{"compound": "AgO₃Sb", "space_group": "C2/m", "method": "r²SCAN", "calculated band gap [eV]": 0.6, "experiment": "AgO3Sb (phase not stated): band gap = 2.3 eV"}
{"compound": "SeSiZr", "space_group": "I4/mmm", "method": "r2SCAN+rVV10", "density [g/cm³]": 5.94, "energy above competing phases [meV/atom]": 34, "cohesive energy [eV/atom]": 5.70, "states at Fermi level [per eV per atom]": 0.18, "experiment": "SeSiZr (tetragonal, P4/nmm): density = 5.98 g/cm³ (X-ray density)"}
{"compound": "KSbO3-type Ir₃La₃O₁₁", "method": "r²SCAN", "remark": "the magnetic order is undecided", "net magnetic moment [μB per atom]": 0.0}
{"compound": "ordered TiRu₂Sn₀.₅Ge₀.₅", "space_group": "I4₁/amd", "method": "r2SCAN+rVV10", "net magnetic moment [μB per atom]": 0.0}
{"compound": "Al₂Au₆Cu", "space_group": "P6̄2m", "method": "r²SCAN", "net magnetic moment [μB per atom]": 0.0}
{"compound": "Co3NiPd2", "space_group": "Pm", "system": "(001) surface", "method": "r²SCAN", "surface energy [J/m²]": 2.1}
{"compound": "AsK₅Mo₄O₁₆", "space_group": "P1̄", "method": "r²SCAN", "bulk modulus [GPa]": 31}
{"compound": "B₂Fe₂Th", "space_group": "Fddd", "method": "r²SCAN", "volume [Å³ per atom]": 13}